LuNaP2S6 (C2) / G0W0@r²SCAN / bandgap calculated with G0W0 4.31 eV
Mg2AlO5B (Pbam) / r²SCAN / D_calc 3.44 g cm⁻³ / E_compound − E_competing phases 3 meV per atom / E_coh 6.07 eV/atom
IrSr3O6 (P-31c) / r²SCAN / compression modulus 89 GPa
ordered Ba0.5Sr0.5V2N4 (P-31m) / r²SCAN / formation energy from the elements -1.19 eV/atom